{"compound": "orthorhombic LuIrSi (lutetium iridium silicide)", "space_group": "No. 62", "method": "r²SCAN, from the Fermi surface", "⟨ω_p⟩ [eV]": 2.48}